DFT results

1. α-silicon nitride (space group P31c), substitutional Rh impurity at the Si site, on the 6c site with 4 N neighbours at a mean 1.74 Å: DFT (r2SCAN) (remark: this charge state isn't settled) distance from the Rh atom to its nearest neighbour, N (charge +1) 1.84 Å, displacement of the Rh atom from the lattice site (charge +1) 0.31 Å, distance from the Rh atom to its nearest neighbour, N (charge 0) 1.88 Å, displacement of the Rh atom from the lattice site (charge 0) 0.33 Å, distance from the Rh atom to its nearest neighbour, N (charge -1) 1.94 Å, displacement of the Rh atom from the lattice site (charge -1) 0.33 Å
2. h-boron nitride, substitutional Rh impurity at the B site: hybrid DFT (HSE06) distance from the Rh atom to its nearest neighbour, N (charge +1) 1.85 Å, displacement of the Rh atom from the lattice site (charge +1) 1.11 Å, distance from the Rh atom to its nearest neighbour, N (charge 0) 1.91 Å, displacement of the Rh atom from the lattice site (charge 0) 1.19 Å, distance from the Rh atom to its nearest neighbour, N (charge -1) 1.97 Å, displacement of the Rh atom from the lattice site (charge -1) 1.30 Å